Q: What does r2SCAN give for a Ge dangling bond (backed by three O) with added H near the interface of GeO2 on Ge(001) (3.6 Å into the amorphous GeO2 from interface 2) (remark: one site in one model; this method missed its lab check)?
A: The Ge-H bond distance, charge state 0 is 1.514 angstrom, the Ge-H stretch harmonic vibrational frequency in the 0 charge state is 2205 cm⁻¹, the anharmonic Ge-H stretch vibration wavenumber, q = 0 is 2142 cm⁻¹, the harmonic Ge-D stretching-mode wavenumber in the 0 charge state is 1571 cm⁻¹ and the ν_anh(Ge-D), charge 0 is 1538 cm⁻¹.

Q: What does r2SCAN give for N on Ge's site with added H near the interface of pseudomorphic Si0.5Ge0.5 on Si(001) (located in Si0.5Ge0.5, interface 1 at a distance of 3.1 Å) (remark: one site in one model; the passivant doesn't stay bonded at the defect; this method missed its lab check)?
A: The Ge-H bond distance, charge state 0 is 1.516 angstrom, the Ge-H stretch harmonic vibrational frequency in the 0 charge state is 2160 cm⁻¹, the anharmonic Ge-H stretch vibration wavenumber, q = 0 is 2060 cm⁻¹, the harmonic Ge-D stretching-mode wavenumber in the 0 charge state is 1538 cm⁻¹ and the ν_anh(Ge-D), charge 0 is 1488 cm⁻¹.